{"formula": "cubic Sc2O3", "sg": "Ia-3", "case": "Al migration by the interstitial mechanism, path: the lowest for long-range travel, charge +3", "xc": "r2SCAN meta-GGA", "remark": "a rival form or path lies close; not checked against measurements", "activation volume for migration (positive when the barrier increases with pressure) [Å^3]": -2.2, "strain derivative of the migration barrier for biaxial strain in the (001) plane (tensile positive), minimum over orientations [meV/%]": -19, "dE_m/dε for in-plane biaxial strain, (001) plane (ε > 0 in tension, max. over orientations) [meV/%]": 54, "lower limit over orientations of the slope of hopping barrier versus tensile strain, uniaxial loading along [110] [meV/%]": -53, "maximum strain derivative of the migration barrier over orientations, uniaxial stress along [110] (tensile strain positive) [meV/%]": 85}
{"formula": "self-trapped holes (a peroxide at charge +2) in amorphous In-Ga oxide (In:Ga = 1:5)", "case": "on atoms up to a few Å from a valence-band-edge O atom initially bound to Ga at 1.85 and 1.90 Å and to In at 2.23 Å", "xc": "HSE06 hybrid DFT", "remark": "a learned potential made the glass; not checked against measurements, and a related check on crystals missed; a single hole may be bound too weakly; one site in one model", "(+/2+) CTL below the CBM [eV]": 1.96, "(0/+) CTL below the CBM [eV]": 2.56, "(+/2+) CTL above the VBM [eV]": 1.31, "(0/+) CTL above the VBM [eV]": 0.70}
{"formula": "TaN", "sg": "P-62m", "case": "vacancy-mediated migration of silicon, substitutional on the Ta site, paired with V_Ta", "xc": "RPBE on r²SCAN geometries", "remark": "the same calculation in r2SCAN missed its lab check; may not be converged with the cell's size", "activation energy of diffusion at a fixed vacancy concentration [eV]": 4.01}
{"formula": "one adsorbed silver atom at a step with a triangular microfacet (B type) on the (0001) surface of rhenium", "xc": "DFT (PBEsol)", "adsorption energy difference between the foot of the step and the terrace (step minus terrace, negative if the step is favored) [eV]": -0.410}
{"formula": "nickel adatom on Si-terminated NiSi2(111) bearing 15.6 preadsorbed nickel atoms per square nanometre", "case": "1.15 nm² surface supercell", "xc": "rev-vdW-DF2", "remark": "this method missed its lab check on clean surfaces", "formation energy relative to Ni(s) [eV]": 0.65, "change in E_ads with respect to the pristine surface (positive = less strongly bound) [eV]": 0.93}
{"formula": "monoclinic HfO2", "sg": "P2_1/c", "case": "La_Hf-Sc_Hf pair, charge -1, spin 1/2, about C1 symmetry, nucleus: O with 1 Sc at 2.04 Å, 1 Hf at 2.07 Å, 1 O at 2.11 Å and 1 La at 2.35 Å, with the most spin", "xc": "HSE06 hybrid DFT", "remark": "this charge is never the stable one", "¹⁷O Fermi contact term [MHz]": -60.8, "anisotropic ¹⁷O hyperfine coupling constant b (A∥ = a + 2b) [MHz]": -80.5, "oxygen-17 quadrupole coupling constant (QCC) [MHz]": -8.32, "asymmetry parameter of the electric-field-gradient (EFG) tensor": 0.30, "Voronoi spin population of the atom [electrons]": 0.491, "N_s↑ − N_s↓ in the atom's PAW sphere [electrons]": 0.011}
{"formula": "the gas-phase dissociation Sc(OH)(OEt)2⁺ → Sc(OEt)2 + OH⁺", "xc": "ωB97M-V//ωB97X-D3(BJ)", "remark": "not checked against measurements", "dissociation energy at 0 K [eV]": 9.56}
{"formula": "gas-to-solid reaction Ti(N(CH3)2)4(g) + 2 SiHCl3(g) → TiSi2(s) + 4 HCN(g) + 4 CH4(g) + 6 HCl(g)", "xc": "optB88-vdW//rev-vdW-DF2", "remark": "this method missed its lab check, putting depositions too far uphill", "reaction energy (electronic) [eV]": 10.23, "thermodynamic driving force as ΔG of reaction at 200 °C, each gas at 1 bar [eV]": 1.89, "thermodynamic driving force as ΔG of reaction at 300 °C, each gas at 1 bar [eV]": 0.37, "thermodynamic driving force as ΔG of reaction at 400 °C, each gas at 1 bar [eV]": -1.15}
{"formula": "gaseous NbO2", "case": "name: niobium dioxide", "xc": "PBE0-D3(BJ)//ωB97X-D3(BJ)", "electron affinity E(optimized neutral) − E(optimized anion) [eV]": 1.66}
{"formula": "4H-SiC", "sg": "P6_3mc", "case": "defect pair of phosphorus incorporated on the carbon sublattice and vanadium incorporated on the silicon sublattice, 4H polytype, charge +1, Cs but nearly C3v symmetry, atom: the defect's P, with 3 Si and 1 V as neighbours", "xc": "r2SCAN meta-GGA", "largest principal self-force constant with all other atoms frozen [eV/Å²]": 23.3, "self-force constant along the middle principal axis with the rest of the lattice frozen [eV/Å²]": 22.9, "on-site IFC (softest axis, other atoms fixed) [eV/Å²]": 21.5}
{"formula": "cyclo[C(CH3)CH2CH2CH2CH2]* → cyclo[C(CH3)CH2CH2CH2CH]* + H* on Hf/N-terminated HfN(100)", "xc": "harmonic transition-state theory on RPBE//rev-vdW-DF2", "log10 of the rate constant of the forward reaction in s⁻¹ at 200 °C": 1.9, "log10 of the rate constant of the forward reaction in s⁻¹ at 300 °C": 4.0, "log10 of the rate constant of the forward reaction in s⁻¹ at 400 °C": 5.4, "log10 of the backward rate constant in site⁻¹ s⁻¹ at 300 °C and unit coverages": 3.9}
{"formula": "B interstitial near the SiO2/Si3N4 interface", "case": "1.1 Å into the amorphous Si3N4 from interface 2, bonded to 1 N + 2 O at charge +3, bonded to 1 N + 1 O + 1 Si at charge -1, Fermi level at the VBM of amorphous Si3N4, against α-rhombohedral B", "xc": "HSE06 hybrid DFT", "remark": "one site in one model; includes a wider rearrangement of the stack; its rebonding leaves an atom further out short of a bond; the defect moves or rebonds away from this site; not checked against measurements", "formation energy, charge state +2 [eV]": -0.35}